Calculated properties

Y8ZnGe3Te4 [R-3m] / r2SCAN+rVV10 / nearest-neighbour Y–Ge distance: 2.88 Å / nearest-neighbour Y–Zn distance: 2.95 Å / nearest-neighbour Y–Te distance: 3.08 Å
Gd$_{10}$C$_{4}$Cl$_{17}$ [P$\bar{1}$, no. 2] / r2SCAN+rVV10 / cell volume per atom: 25.2 Å³/atom
Sn$_{2}$Mg$_{2}$CaSr [P$\bar{3}$m1, no. 164] / r²SCAN / calculated band gap including spin-orbit coupling: 0.00 eV
NiPbTeO$_{6}$ [P$\bar{3}$1c, no. 163] / r2SCAN+U / effective hole mass parallel to the ab plane: 7.0 m_e / c-axis hole effective mass: 2.0 m_e
HgCaCl$_{2}$ [R$\bar{3}$m, no. 166] / r2SCAN+rVV10 / cell volume per atom: 30.8 Å³/atom
MoW [Cmmm, no. 65] / r²SCAN / calculated band gap including spin-orbit coupling: 0.00 eV
SnMgCu$_{2}$Se$_{4}$ [P$\bar{4}$2m, no. 111] / r²SCAN / Cu 3d electron count per atom (filled states): 9.8 / Cu 3d-band center vs. E$_{F}$ (occupied states): -1.76 eV / Sn 5s electron count per atom (filled states): 1.4 / Sn 5s-band center vs. E$_{F}$ (occupied states): -8.46 eV / Sn 5p electron count per atom (filled states): 2.0 / Se 4p electron count per atom (filled states): 4.9
In$_{2}$Ni$_{2}$Mg$_{7}$ [Immm, no. 71] / r²SCAN / cell volume per atom: 19.2 Å³/atom
Cu$_{6}$Pt$_{2}$Pd [R$\bar{3}$m, no. 166] / r²SCAN / ΔE$_{f}$: -0.08 eV per atom
Y2Pt3ZnSn4 [P-4m2] / r²SCAN / mean imaginary part of the interband dielectric function from 800 to 2500 nm: 25
YCo2RuGa4 [R-3m] / r²SCAN / mean atoms-in-molecules (AIM) basin volume for Y: 16.4 Å3 / mean atoms-in-molecules (AIM) basin volume for Co: 14.7 Å3 / mean atoms-in-molecules (AIM) basin volume for Ru: 16.4 Å3 / mean atoms-in-molecules (AIM) basin volume for Ga: 15.5 Å3
LaPd2As2 [P4/nmm] / r²SCAN / As 4s electron count per atom (filled states): 1.6 / As 4s-band center vs. E$_{F}$ (occupied states): -11.49 eV / As 4p electron count per atom (filled states): 3.6 / As 4p-band center vs. E$_{F}$ (occupied states): -3.82 eV
TaNb2Sn [P4/mmm] / r²SCAN / unscreened Drude plasma energy: 3.90 eV / minimum Drude plasma frequency over polarization directions: 3.31 eV / lowest bulk plasmon energy: 19.53 eV / solar-weighted absorptance of an optically thick sample: 42 % / T$_{lum}$ (film thickness 10 nm): 18 % / hyperbolic bandwidth: 0.00 eV
CuSrK$_{2}$Cl$_{5}$ [Cmc2$_{1}$, no. 36] / HSE06 / calculated band gap: 4.05 eV
AuSiAs [R3m, no. 160] / r²SCAN / electron DOS effective mass: 0.63 m_e / N$_{c}$ at 300 K: 1.2e+19 cm^-3 / energy offset of the second conduction band from the first: 1.64 eV / hole effective mass m$_{h}$*: 0.25 m_e / m$_{h}$* (DOS): 2.4 m_e / N$_{V}$ (300 K): 9.4e+19 cm^-3
Zn$_{5}$Ni$_{2}$Sc$_{4}$ [P2/m, no. 10] / r²SCAN / average partial charge on scandium by Bader partitioning: 1.48 e / average partial charge on nickel by Bader partitioning: -1.27 e / average partial charge on zinc by Bader partitioning: -0.68 e
Zn$_{4}$Cu$_{5}$Mg [P4/mmm, no. 123] / r²SCAN / ΔE$_{f}$: -0.10 eV per atom
GaBi$_{3}$Se$_{6}$ [Cmc2$_{1}$, no. 36] / r2SCAN+rVV10 / mean atoms-in-molecules (AIM) basin volume for Bi: 24.0 Å3 / mean atoms-in-molecules (AIM) basin volume for Ga: 15.1 Å3 / mean atoms-in-molecules (AIM) basin volume for Se: 31.7 Å3
GaMnBrCl$_{4}$ [C2/m, no. 12] / HSE06 / highest Mn on-site moment magnitude within atom-centered spheres: 4.44 Bohr magnetons
NpAc$_{2}$Rb$_{3}$Se$_{6}$ [C2/m, no. 12] / r2SCAN+rVV10 / magnitude of the Np spin magnetic moment with spin-orbit coupling: 3.64 Bohr magnetons / total spin mag. moment incl. SO coupling: 3.88 μB per formula unit
VP$_{3}$O$_{9}$ [Cc, no. 9] / r2SCAN+U shifted to the HSE06 gap / absorption threshold for vertical transitions at α = 1 μm⁻¹: 3.49 eV / calculated E$_{onset}$ − E$_{g}$: 0.08 eV / absorption threshold for vertical transitions at α = 10 μm⁻¹: 5.73 eV / absorption coefficient at 589 nm from direct transitions: 0.00 per μm / η$_{max}$ of an ideal 0.5 μm thick solar cell (direct transitions only): 1.0 %
Sc3Ir4Sn [R-3m] / r²SCAN / relative change in magnetic moment per unit volumetric strain, (dM/M)/(dV/V): 2.20 / bulk modulus: 187 GPa
AlPtTe$_{4}$ [C2/m, no. 12] / r2SCAN+rVV10 / real part of the dielectric function at 633 nm: 4.6 / imaginary part of the dielectric constant at a wavelength of 633 nm: 24
AlIn$_{2}$Pt$_{2}$PdTi$_{3}$ [Amm2, no. 38] / r²SCAN / net spin moment: 0.00 μB per atom